Calculated properties

1. rhombohedral intermetallic Ru5Co [R32, rhombohedral]: DFT (r2SCAN) average DOS within approximately ±0.2 eV of the Fermi level 0.959 states/eV per atom
2. tetragonal intermetallic FeCo4Ni4 [I4/mmm, tetragonal], (001) face, 5.2 Å thick: DFT (PBEsol) average DOS within approximately ±0.2 eV of the Fermi level 1.457 states/eV per atom, electron spin polarization in an energy window around E_F -74.43 %, largest local spin magnetic moment μ_spin 3.012 μ_B